First-principles data

Crystal	Symmetry	Method	Volume [Å³/atom]
ScGaAl	Pmma	r2SCAN+SOC	18